Computed values

[r2SCAN] tetragonal ordered PbSe0.5Te0.5 (P4/mmm), uniaxially strained by +1.5% along [110]: CBM effective mass = 0.15 mₑ
[GLLB-SC] high quartz (SiO2), +2% strain along the [0001] axis, no transverse cell relaxation: CBM effective mass = 0.56 mₑ [measured: SiO2 (amorphous): electron mass 0.5 m_e (film, tunnelling effective mass, thermally grown thin oxide, Fowler-Nordheim tunnelling)]
[PBEsol] monoclinic ordered Cd0.75Mg0.25Te0.5Se0.5 (Pm): CBM effective mass = 0.07 mₑ
[LDA] orthorhombic SnO (Cmc21), at p = 1 GPa: CBM effective mass = 0.26 mₑ
[r2SCAN+D3(BJ)-ATM] spinel Y2CdS4, at p = 0.5 GPa: CBM effective mass = 0.26 mₑ
[GFN1-xTB (tight binding)] bulk Janus 3R-MoSSe, (0001) biaxial strain, ε = +1% (remark: doubtful: it relaxed to a cell whose proportions differ from the given one's by over 8%): CBM effective mass = 0.86 mₑ
[vdW-DF-cx] alpha-PbF2 (Pnma), (001) biaxial strain, ε = +1.2%: CBM effective mass = 0.89 mₑ
[mBJ] 33R-SiC: CBM effective mass = 0.51 mₑ [measured: SiC (α, P63mc): electron mass 0.6 m_e (averaged effective mass)]
[PBEsol] hexagonal TiSiC2 (P63mc), +3% (0001) biaxial strain, out-of-plane dimension fixed: CBM effective mass = 0.42 mₑ
[PBE] monoclinic ordered K3Ta0.5Nb0.5Se8 (C2): CBM effective mass = 1.08 mₑ
[PBEsol] SrPbZr2S6 (Pmm2): CBM effective mass = 0.34 mₑ
[WC] cubic double perovskite Ba2ZnWO6, uniaxially strained by -1.2% along [110] (remark: doubtful): CBM effective mass = 1.41 mₑ